According to rev-vdW-DF2, the reaction SiCH3* → CH3* + Si* on Si-terminated NbSi2(10-12) precovered with 9.8 C per nm² (cell cross-section 1.53 nm^2) (remark: the layer has a lower arrangement that the search missed; the surface itself rearranges; counts from the reactant's rearranged layer; the top may be too high, as its layer is in a higher form than the reactant's; the search may have missed a lower arrangement of the layer; may include a further rebuilding of the surface; the layer is metastable) has a C-Si distance in the transition state (breaking bond) of 2.25 Å, a magnitude of the transition state's imaginary frequency (rigid slab) of 279 cm-1, a net Bader charge on the adsorbate in the transition state of 0.10 e and a zero-point correction to the forward barrier of -0.06 eV.